Computed values

[r²SCAN+rVV10] CaZn2Te3 (Cc): rigidity modulus = 10 GPa, tensile modulus = 27 GPa